First-principles data

## C4H6AgN3O3S (P-1, no. 2), conduction electrons
HSE06 + SOC results
300 K Seebeck coefficient when doped to 1e+18 carriers per cubic centimeter: -592 μV K⁻¹
300 K Seebeck coefficient when doped to 1e+19 carriers per cubic centimeter: -394 μV K⁻¹
300 K Seebeck coefficient when doped to 1e+20 carriers per cubic centimeter: -203 μV K⁻¹
300 K Seebeck coefficient when doped to 1e+21 carriers per cubic centimeter: -47 μV K⁻¹

## BaSr5O6 (C2/m, no. 12), at T = 300 K
DFT-r2SCAN results
lattice thermal conductivity along the a axis: 4.9 W/m-K
lattice thermal conductivity κl in the b direction: 4.7 W/m-K
κL along c: 4.9 W/m-K

## alpha-AgSO4 (C2/c)
r²SCAN and HSE06 results
static relative permittivity: 9

## Cs4CdNi3F12 (R-3m, no. 166)
r²SCAN+U and HSE06 results
ε_inf: 2.40
ε_ionic: 4.04
optical refractive index: 1.55
optical anisotropy Δn: 0.011
sub-bandgap reflectance: 0.047
electronic polarizability volume: 25.4 Å³ per formula unit

## BaSr3Bi4O12 (P1, no. 1), free holes
HSE06 + SOC results
(PF/τ)_max (300 K): 19 ×10¹⁰ W/(m K² s)
(PF/τ)_max (600 K): 45 ×10¹⁰ W/(m K² s)
(PF/τ)_max (900 K): 62 ×10¹⁰ W/(m K² s)

## melilite-type Na2ZnV2O7, conduction electrons
r²SCAN + SOC results
remark: The electrons are so heavy that they may hop rather than move in bands, which the calculation assumes
300 K Seebeck coefficient when doped to 1e+18 carriers per cubic centimeter: -812 μV K⁻¹
300 K Seebeck coefficient when doped to 1e+19 carriers per cubic centimeter: -613 μV K⁻¹
300 K Seebeck coefficient when doped to 1e+20 carriers per cubic centimeter: -414 μV K⁻¹
300 K Seebeck coefficient when doped to 1e+21 carriers per cubic centimeter: -212 μV K⁻¹

## RbVO(PO4) (rubidium vanadyl phosphate) (P212121, no. 19)
DFT-HSE06 results
ε_inf: 2.57
optical refractive index: 1.60
optical anisotropy Δn: 0.094
sub-bandgap reflectance: 0.054
electronic polarizability volume: 10.3 Å³ per formula unit

## NiSiTe (Pca21, no. 29)
r²SCAN + SOC results
remark: The undoped crystal's own electrons and holes change the coefficient by 10 μV/K or more up to 10²¹ per cm³ at 300 K, up to 10²¹ at 600 K and up to 10²¹ at 900 K, and the second set's often at heavier doping and lower temperature too. Those values hang on the overlap, and on giving electrons and holes the same relaxation time. r2SCAN can close a real gap. HSE06 gives these bands no gap
intrinsic electrical conductivity in the a direction divided by the relaxation time at 300 K: 53 ×10¹⁸ per Ω m s
intrinsic electrical conductivity in the a direction divided by the relaxation time at 600 K: 58 ×10¹⁸ per Ω m s
intrinsic electrical conductivity in the a direction divided by the relaxation time at 900 K: 64 ×10¹⁸ per Ω m s
b-axis electrical conductivity per relaxation time σ/τ of the undoped material at 300 K: 39 ×10¹⁸ per Ω m s
b-axis electrical conductivity per relaxation time σ/τ of the undoped material at 600 K: 44 ×10¹⁸ per Ω m s
b-axis electrical conductivity per relaxation time σ/τ of the undoped material at 900 K: 51 ×10¹⁸ per Ω m s

## BaAgInSe3 (P21/m)
HSE06 + SOC results
intrinsic S at 900 K: -495 μV K⁻¹

## K2PtCl4 (dipotassium tetrachloroplatinate) (P4/mmm, no. 123), at T = 300 K
r²SCAN+rVV10 results
cubic anharmonicity of the forces at classical thermal amplitudes as a percentage of the harmonic term: 24
percent of heat-carrying phonon scattering due to four-phonon processes: 13
wave-like tunneling share of κL in percent: 12

## Ti3RuO8 (Immm, no. 71)
DFT-r2SCAN results
average volume per atom: 10 Å³ per atom

## In4As3P (P-43m, no. 215), free holes
r²SCAN + SOC results
remark: The undoped crystal's own electrons and holes change the coefficient by 10 μV/K or more up to 10¹⁸ per cm³ at 600 K and up to 10¹⁹ at 900 K, and the second set's often at heavier doping and lower temperature too. Those values, of which some even have their sign reversed, hang on the gap, and on giving electrons and holes the same relaxation time. r2SCAN usually makes a gap too narrow. HSE06 gives these bands a gap of 0.57 eV
900 K Seebeck coefficient when doped to 1e+18 carriers per cubic centimeter: -88 μV K⁻¹
900 K Seebeck coefficient when doped to 1e+19 carriers per cubic centimeter: 295 μV K⁻¹
900 K Seebeck coefficient when doped to 1e+20 carriers per cubic centimeter: 258 μV K⁻¹
900 K Seebeck coefficient when doped to 1e+21 carriers per cubic centimeter: 115 μV K⁻¹